First-principles data

GaCu3N [Pm-3m], at 5 GPa by r²SCAN+SOC → calculated band gap E_g 0.00 eV
Au6Cs4S5 [P31m], (0001) in-plane biaxial strain of +4.5%, no out-of-plane cell relaxation by DFT (PBEsol) → orientationally averaged effective hole mass (harmonic average) 2.729 m_0, ΔE vs. the undeformed cell 9.622 meV atom⁻¹, avg. in-plane stress (+ = tension) 0.968 GPa
Hf2SrPbO6 [P4/mmm] by SevenNet-0 (machine-learned potential) → enthalpy of formation -2.99 eV per atom
Ag2HBr [P4/nmm] by DFT (PBE) → lowest optical phonon frequency at Γ (imaginary shown as negative) -408.5 cm^-1